DFT results

Pa₂N₃F (space group P4₂/mcm)
functional: SCAN
volumetric mass density: 10.74 g/cm3

Tl₂Mg₁₂Zn₁₂Te₁₃Se₁₃ (space group P1), (2 -1 1) surface
functional: r2SCAN
remark: may be polar
surface energy per unit area: 0.48 J/m^2

CdZn3O4 (space group P21), (102) surface
functional: r2SCAN
surface energy per unit area: 1.00 J/m^2

copper beryllium aluminum telluride CuBe₂AlTe₄ (space group I-42m)
functional: HSE06+D3
net spin moment: 0.00 μB per atom

scandium hafnium niobium nitride Sc₃Hf₄NbN₈ (space group P4/mmm), (0 0 1) surface, sites: 2
functional: RPA, on RPBE's structures
E_ads^RPA(CO): -1.14 eV

Cs₂KB₆O₁₀Br (space group Cm)
functional: G₀W₀@r²SCAN
calculated minimum direct gap minus fundamental gap from G0W0, excluding exciton binding: 0.00 eV

ordered Hf₀.₅Zr₀.₅O₂ (space group P2₁/c), (1 0 -1) surface
functional: r²SCAN+rVV10
surface energy per unit area: 1.63 J/m^2

Ag₂BeSiS₄ (space group I-4), (1 1 2) surface
functional: r2SCAN
surface energy per unit area: 0.56 J/m^2

titanium gallium nitride Ti₃Ga₂N₂ (space group P6₃/mmc)
functional: r2SCAN
shear modulus μ: 98 GPa
modulus of elasticity in tension: 244 GPa

niobium arsenide Nb₆As₇ (space group P-6m2)
functional: r2SCAN
net spin moment: 0.00 μB per atom

barium zirconium niobium oxide Ba₂ZrNbO₆ (space group R-3), neutral zirconium vacancy, Zr-rich regime
functional: r2SCAN
energy of formation: 0.64 eV

radium barium tungsten oxide RaBaWO₅ (space group C2/m)
functional: r2SCAN
formation energy per atom: -2.78 eV per atom